First-principles data

Sc6WO12 (R-3), +2.4% biaxial strain in the (0001) plane by PBEsol (remark: doubtful) -> hole mass (harmonic mean over directions) 1.021 m_e
potassium barium phosphide (KBaP) (F4̄3m, No. 216), biaxial ε∥ = +1.2%, (110) plane by LDA (remark: doubtful) -> hole mass (harmonic mean over directions) 1.125 m_e
magnesium cadmium zinc sulfide (MgCd₃Zn₂S₆) (P3m1, No. 156) by TASK -> hole mass (harmonic mean over directions) 0.662 m_e
ScPO₄ (P6₂22, No. 180), lattice fixed to that of AlPO₄ by TASK -> hole mass (harmonic mean over directions) 3.001 m_e
barium lead tin oxide (BaPbSn₂O₆) (Amm2, No. 38) by GLLB-SC -> hole mass (harmonic mean over directions) 1.493 m_e
magnesium cadmium sulfide (MgCd₅S₆) (C222, No. 21) by PBEsol -> hole mass (harmonic mean over directions) 0.351 m_e, shear modulus (Hill average) 17.50 GPa, Young's modulus (Hill average) 47.93 GPa, Poisson's ratio (Hill average) 0.369, longitudinal speed of sound in a polycrystal 4.372 km/s
ordered In₀.₅Ga₀.₅S₀.₅Se₀.₅, sheet, in-plane strain: +0.75%, biaxial by r2SCAN -> hole mass (harmonic mean over directions) 0.609 m_e, energy relative to the unstrained cell 0.650 meV/atom, mean in-plane stress, positive in tension 0.332 N/m
CI₃F (Pnma, No. 62), lattice fixed to that of CBr₃F by PBEsol+D3(BJ) -> hole mass (harmonic mean over directions) 0.541 m_e
strontium uranium magnesium oxide (Sr₂UMgO₆) (Fm3̄m, No. 225) by PBEsol -> hole mass (harmonic mean over directions) 2.886 m_e, shear modulus (Hill average) 58.51 GPa, Young's modulus (Hill average) 151.0 GPa, elastic constant C11 206.6 GPa, elastic constant C12 76.92 GPa
Ga₅AlP₂As₄ (Pmm2, No. 25), +3.6% shear deformation between [010] and [001] by PBEsol -> hole mass (harmonic mean over directions) 0.151 m_e, energy relative to the unstrained cell 5.057 meV/atom, shear stress 2.063 GPa
ordered K₀.₇₅Na₀.₂₅NbO₃ (Im3̄m, No. 229), (111) plane strained biaxially by -3.6%, remaining dimensions unchanged by PBEsol (remark: doubtful) -> hole mass (harmonic mean over directions) 1.419 m_e
Bi₂TaAsO₈ (P2/c, No. 13) by PBEsol -> hole mass (harmonic mean over directions) 0.976 m_e